First-principles data

1. amorphous InGaZnO4, In atom (bonded to 5 O at 2.05 to 2.30 Å), defect-free, quenched sample 4: HSE06 on r2SCAN geometries (remark: such values missed their lab check, which had only other elements; a learned potential made the glass; the sign means little, as η is near 1) quadrupole coupling C_Q of ¹¹⁵In 253 MHz